[r2SCAN meta-GGA] orthorhombic Pd8AlGe2 (Immm, No. 71): absorption cross section per unit volume of a small sphere in water from 400 to 700 nm = 17 μm²/μm³, absorption cross section per unit volume of a small sphere in water from 700 to 1350 nm = 4.5 μm²/μm³
[r2SCAN meta-GGA] tetragonal SrY2Ge2 (P4/mbm, No. 127): atomic volume = 26.4 A^3/atom
[r2SCAN meta-GGA] orthorhombic Cu2IrO6 (Pnnm, No. 58): unscreened free-electron (Drude) plasma energy = 1.87 eV, smallest principal Drude plasma energy ħω_p = 1.33 eV, ħω of the lowest plasmon = 6.74 eV, plasmonic quality factor −ε1/ε2 at 633 nm = 0.25, solar energy absorption of an opaque layer = 45 %, T_lum (film thickness 10 nm) = 30 %
[r2SCAN meta-GGA] CsBiNb2O7 (Pmc21): distance to the convex hull = 0.0 meV per atom, cohesive energy = 5.75 eV per atom, D_calc = 6.19 g/cc, formation energy E_f calculated with spin–orbit coupling (SOC) = -2.461 eV per atom
[r2SCAN meta-GGA] Fe2Ir3 (R-3m): absolute local spin moment on Fe including SOC = 3.06 Bohr magnetons
[r2SCAN meta-GGA] monoclinic Y2CuZn2 (C2/m, No. 12): absorption cross section per unit volume of a small sphere in water from 400 to 700 nm = 26 μm²/μm³, absorption cross section per unit volume of a small sphere in water from 700 to 1350 nm = 5.2 μm²/μm³
[r2SCAN meta-GGA] Tl2MgNp3O12 (P-1), 237Np Mössbauer spectrum: mean IS (vs. NpAl2) = -72 mm/s
[r2SCAN+U] rhombohedral PtCrO2 (R-3m, No. 166): absolute local spin moment on Cr including SOC = 2.40 Bohr magnetons